First-principles data

Crystal & Space group & Case & Theory & Remark & Result \\
\hline
α-quartz SiO2 & P3_221 & As_Si–V_O center, most favourable atomic arrangement for each defect charge & DD-r2SCAN & not checked against measurements & min eig(P_ij), elastic dipole tensor, q = -1, E_F − E_VBM = 0 (positive for expansion) -3.8 eV; elastic dipole tensor, middle principal component, q = -1, E_F at VBM, positive if the defect expands the lattice 0.8 eV; largest principal value of the elastic dipole tensor in charge state -1 with the Fermi level at the VBM (positive for lattice expansion) 6.2 eV \\
amorphous ternary oxide containing indium and gallium in a mole ratio of 1 to 1 & - & Ga atom (neighbours O at 1.87, 1.88 and 1.91 Å; nearest metal Ga at 3.19 Å; 1.82 Å from the defect) with the most spin in its sphere at an O vacancy (charge +1; the missing O was bonded to 3 In and 1 Ga; nearest metals Ga at 1.8 Å, In at 2.3 Å, In at 2.6 Å, In at 2.7 Å and Ga at 3.6 Å) & LAK on r2SCAN geometries & not checked against measurements; a learned potential made the glass; the isotropic part lacks core polarization; this form is never the stable one in HSE06 & isotropic hyperfine parameter for ⁶⁹Ga 2450 MHz; gallium-69 principal hyperfine value of least magnitude 2380 MHz; intermediate-magnitude ⁶⁹Ga A-tensor principal component 2382 MHz; principal ⁶⁹Ga hyperfine coupling constant of largest magnitude 2587 MHz \\
rock-salt AlN doped with 8.33 at.% B (cation basis) & - & relaxed lattice parameters and positions (zero stress), one Al44B4N48 SQS, no configurational averaging & LDA & the same calculation in r2SCAN+rVV10 missed its lab check & ΔE vs. wurtzite (B4) 304.3 meV per formula unit \\
unsupported 6-cation-layer slab model of the (100) surface of cubic fluorite CeO2 (Fm-3m) & - & each surface carrying 4 added H2O per 29 Å² & PBEsol on r2SCAN+rVV10 geometries & the same calculation in r2SCAN+rVV10 missed its lab check & surface energy per unit area (mean of both faces, relative to the crystal and free H2O at 0 K) -0.82 J m-2; E_ads per H2O on the clean slab (negative if exothermic) -1.130 eV \\
dissociative attachment process e + PI3 → I + PI2⁻ in the gas phase & - & - & ωB97M-V//ωB97X-D3(BJ) & not checked against measurements & reaction threshold energy from thermochemistry at 0 K -0.31 eV \\
H-Si(111) surface with each top Si atom singly terminated & - & etch step (*Si)SiHF2 + HCl(g) → *SiH + SiHClF2(g) (HCl breaking the last Si-Si back bond), periodic slab with a lateral area of 1.15 nm² & r2SCAN+rVV10 & its k-points omit Γ, so the gap may be too wide & E_HOMO (slab, before reaction, vs. vacuum) -5.31 eV; slab conduction band minimum (CBM) including surface states, relative to vacuum, before reaction -3.87 eV; top of the slab's occupied states relative to vacuum at the end of the step, with any evolved gas removed -5.05 eV \\
clean W(110) & - & reaction [C5H14NSi]* + HfI4 → I* + [C5H14NSi]HfI3* at a full inhibitor layer of (dimethylamino)trimethylsilane (bound by SiMe3(NMe2) → SiC5H14N* + ½ H2; 2.0 per nm²), cell footprint 1.48 nm², gas pressure set to 10 Pa & transition-state theory on rev-vdW-DF2//r2SCAN+rVV10 & not checked against measurements; the product can fall back, so it assumes a further step that takes 1 s; the top may be a constrained point on the way into the layer; with estimated vibrations & log₁₀ of the net reaction rate per surface site (s⁻¹) at 150 °C, side reactions ignored -12.3; log₁₀ of the net reaction rate per surface site (s⁻¹) at 250 °C, side reactions ignored -12.3; log₁₀ of the net reaction rate per surface site (s⁻¹) at 350 °C, side reactions ignored -12.6 \\
aqueous conversion of [MoO3F(H2O)]⁻ (distorted trigonal bipyramidal, singlet) to [MoO3F]⁻ (tetrahedral, singlet) & - & balanced with H2O(l) & r2SCAN-D4/SMD//B3LYP-D4 with no outer waters & not checked against measurements & standard free energy change ΔG° at 25 °C -12.5 kJ mol⁻¹ \\
polar Pca2₁ ZrO2 containing Fe on 6.25% of cation sites together with compensating O-site vacancies on 1.56% of O sites & - & stress-free, one Zr30Fe2O63 SQS, most favourable unconstrained ferroelectric reversal path identified in a cell of 32 f.u. & PBEsol & not checked against measurements & ferroelectric switching barrier 28.7 meV per formula unit \\
clean Mo(110) & - & F atom (bonded to 3 Mo of the surface; one of 2 alike) of reacted XeF2 (split into Xe (on Mo) and 2 × F (on Mo)), adsorbed at a surface density of 0.89 × 10¹⁴ per cm² & PBEsol ΔSCF on r2SCAN+rVV10 geometries & not checked against measurements; other products may be lower & F 1s binding energy shift relative to F bonded to Xe in gas-phase XeF2 (work function of the adsorbate-free surface added) -1.97 eV \\
clean Cu(100) & - & ordered monolayer of the phosphonic acid C12H27O3P (R-PO(OH)2 → RPO3H* + ½ H2, R = dodecyl), Γ = 4.51 molecules nm⁻², 2/cell & rev-vdW-DF2 & - & gauche defect count of the molecular tails 0 per cell; number of adsorbate–surface bonds averaged over the molecules 2.5 per molecule; mean bond length between adsorbate O and surface Cu 2.05 Å \\
wurtzite ZnO containing 33.3 at.% magnesium relative to total cations & - & (0001) film, in-plane biaxial strain -2%, a single quasi-random Zn32Mg16O48 configuration, best (lowest) unconstrained path found for reversing P in 48 f.u. & HSE06 on r2SCAN+rVV10 geometries & - & calculated VBM–CBM gap (at the transition state) 3.30 eV \\
clean Si0.75Ge0.25(001)-2×1 & - & band of the Si-H stretch of SiH bonded to Ge and two Si (one mode per cell) at the reacting site after the step GeH4(g) → GeH3* + H* (at the two atoms of one dimer (bare Si and bare Si)), lateral cell size 2.4 nm² & r2SCAN+rVV10 & the product may have lower forms & average interatomic distance in the bonds that stretch 1.493 Å; longitudinal Cartesian force constant between the bonded atoms 16.1 eV/Å² \\
ferroelectric Pca2_1 Hf0.5Zr0.5O2(001) film sandwiched between O-terminated IrO2(100) electrodes under short-circuit conditions & - & 8 cation planes thick, ordered alloy, rutile IrO2 strained to fit the film, abrupt single-domain model, polarization counted from cubic fluorite, at the interface that the polarization points away from & r2SCAN+rVV10 & not checked against measurements; the film became distorted at an interface; the film reconstructed here & height of the first electrode layer above the film's outermost cations 1.72 Å; buckling of the interfacial electrode plane 0.39 Å; areal charge density σ of the nearer electrode half from Bader analysis -0.76 e/nm²; mean O Bader charge (outermost O sites of the film) -1.09 e; furthest extent of the film's oxygen beyond its last cation layer towards the electrode 1.49 Å \\
dissociative electron attachment to gas-phase HfF3(NH2) forming NH2⁻ and HfF3 & - & - & B2GP-PLYP-D3(BJ)//ωB97X-D3(BJ) & not checked against measurements & reaction threshold energy from thermochemistry at 0 K 3.99 eV \\
cubic InAs & F-43m & point defect I_As & r2SCAN+rVV10 & - & Bader charge of the I atom in charge state +2 -0.47 e \\
N1 Zr1 & Fm-3m & migration of the Li interstitial & RPBE on r2SCAN geometries & not checked against measurements & E_m (3D) 1.35 eV; formation energy of the highest transition state for Li migration, referenced to bulk Li 5.41 eV \\
gas-phase reaction SnCl2(NH2Me) → SnCl2 + MeNH2 & - & - & a collision-limit estimate on ωB97M(2)//PBE0-D3(BJ) & not checked against measurements & maximum possible log10 k∞ at 200 °C, k∞ in s⁻¹ 6.2; maximum possible log10 k∞ at 300 °C, k∞ in s⁻¹ 8.2; maximum possible log10 k∞ at 400 °C, k∞ in s⁻¹ 9.6 \\
H atom adsorbed on Ir(111) at a CO precoverage of 5.6 nm⁻² & - & simulation cell of 1.61 nm² in the surface plane & RPBE//rev-vdW-DF2 & the same calculation in rev-vdW-DF2 missed its lab check on clean surfaces; the clean surface's cell may differ in width & weakening of adsorption relative to the clean surface (positive if weaker) 0.08 eV \\
gaseous CoS & - & name: cobalt monosulfide & ωB97X-D3(BJ) & - & zero-point energy E_ZP 0.026 eV; harmonic wavenumber (ω_e) 425 cm-1 \\
amorphous InGaZnO4 & - & In atom (bonded to 6 O; 3.41 Å from the defect) at an O vacancy holding one H (charge +1; as H on metal; the missing O was bonded to 2 Ga and 1 Zn; nearest metals Ga at 1.9 Å, Zn at 2.4 Å, Ga at 2.9 Å, Ga at 3.0 Å and In at 3.5 Å) & r2SCAN & such values missed their lab check, which had only other elements; a learned potential made the glass & ¹¹⁵In nuclear quadrupole coupling constant (C_Q) 129 MHz; asymmetry parameter of the nuclear quadrupole interaction 0.81 \\
gas-phase DI channel e⁻ + ReO2H → 2e⁻ + Re(O)H⁺ + O & - & - & ωB97M-V//ωB97X-D3(BJ) & not checked against measurements; a ground state's spin is unsure & reaction threshold energy from thermochemistry at 0 K 15.21 eV \\
amorphous ternary oxide containing indium and zinc in a mole ratio of 1 to 1 & - & In atom (bonded to 6 O; 3.81 Å from the defect) at interstitial H (charge -1; as a hydroxyl; nearest metals Zn at 2.4 Å, Zn at 2.5 Å, In at 2.5 Å, In at 2.6 Å and In at 2.7 Å) & LAK on r2SCAN geometries & such values missed their lab check, which had only other elements; a learned potential made the glass; it may ionize in a larger cell; metals trap two of the electrons, and in HSE06 such forms are almost never as stable as charge +1; includes a lasting rearrangement of the glass & ¹¹⁵In nuclear quadrupole coupling constant (C_Q) 226 MHz \\
amorphous Al2O3 with 7.2×10¹⁴ OH/cm² & - & reaction OH* + triazole → C2H2N3* + H2O (triazole = 1,2,4-triazole), cell footprint 1.11 nm², gas pressure set to 10 Pa & transition-state theory on r2SCAN+rVV10 & not checked against measurements; one patch of a glass that a learned potential made; other bonds change too; the slab has a lower form & −k_B d ln k_des/d(1/T) of the gaseous product at 250 °C 0.62 eV; log10(A_des / s⁻¹) for the gaseous product at 250 °C 16.8; log10 of the desorption rate constant of the gaseous product in s⁻¹ at 250 °C 10.8 \\
MoO2Cl2 adsorbed on TiN(111), with a full layer of NH in the places of the next N & - & coverage 1.08 per nm², intact & r2SCAN+rVV10 & an idealized termination & shortest H···O hydrogen-bond distance (surface N-H donor) 2.11 Å; largest Δr(Mo–Cl) upon adsorption 0.067 Å; largest Δr(Mo–O) upon adsorption 0.040 Å \\
abstraction reaction MoOCl4 + H → MoOCl3 + HCl in the gas phase & - & - & r2SCAN-D4//ωB97X-D3(BJ) & the same calculation in ωB97M-V missed its lab check on activation energies & enthalpy of activation at 298 K (doublet pathway, from separated reactants) -16.6 kJ mol⁻¹ \\
monoclinic HfO2 & P2_1/c & point defect Cu_Hf, spin magnetic moments of 2 and 1 μB in charge states -1 and -2, respectively, metastable in charge state -2 & r2SCAN & the spin is unsure; such values missed their lab check & full width at half maximum of the emission band at 0 K for electron capture at charge -1 0.50 eV \\
O2_ad → 2 O_ad on Ni(111) & - & - & rev-vdW-DF2 & it probably has a faster way to split & d(O–O) at the saddle point for the bond being cleaved 1.51 Å; imaginary frequency of the transition state (magnitude, rigid slab) 7 cm-1; total net Bader charge of the adsorbed species in the TS geometry -0.93 e; ΔE_ZPE‡ for the forward reaction -0.02 eV \\
an isolated pair of neutral Ge and Ag atoms & - & lowest electronic state found, classical scattering by the repulsive part of the potential, by centre-of-mass energy & scalar-relativistic LDA & not checked against measurements & transport cross section at 100 eV 4.38 Å²; transport cross section at 300 eV 2.85 Å²; transport cross section at 1000 eV 1.55 Å²; transport cross section at 3000 eV 0.825 Å² \\
the gas-phase dissociation SnF4(NH3) → SnF4 + NH3 & - & - & ωB97M-V//ωB97X-D3(BJ) & not checked against measurements & bond dissociation energy at 0 K 1.18 eV \\
Ti3AlC(001)/m-HfO2(001)/Ti3AlC(001) stack & - & added O atom (bonded to 6 Ti at 2.02 to 2.11 Å; 2.1 Å into the electrode from the electrode's outer plane) at O on C's site (2.1 Å into the electrode from the electrode's outer plane) in a stack & PBEsol ΔSCF on r2SCAN geometries & atoms' shifts narrowly missed their lab check; one small model of the interface; the stack's own moments are left out; the shift's zero is unsure by a few tenths of an eV; includes this model's interface dipole & O 1s binding energy minus its mean over atoms 3 to 5.5 Å from the metal in monoclinic HfO2(001) without the defect 0.85 eV; initial-state binding-energy shift ΔE_init of O 1s w.r.t. the site average in pristine m-HfO2(001) at a distance of 3 to 5.5 Å from the metal 1.38 eV; O 1s final-state shift relative to the mean line of defect-free monoclinic HfO2(001) between 3 and 5.5 Å from the metal -0.53 eV \\
orthorhombic Mo2NiB2 & - & structure optimized with r2SCAN, axes chosen so that c > b > a & LAK + Boltzmann transport with a constant relaxation time & the same calculation in r2SCAN missed its lab check on Hall coefficients for a constant mean free path & normal Hall coefficient at 295 K (low field along a, negative for n-type conduction) 5.17 ×10⁻¹⁰ m³/C; ordinary R_H at 295 K (H ∥ b, low-field limit, negative if electron-like) -4.99 ×10⁻¹⁰ m³/C; low-field ordinary Hall coefficient R_H at 295 K for B ∥ c 3.82 ×10⁻¹⁰ m³/C; orientation-averaged normal Hall coefficient at 295 K (low field, negative for n-type conduction) 1.33 ×10⁻¹⁰ m³/C \\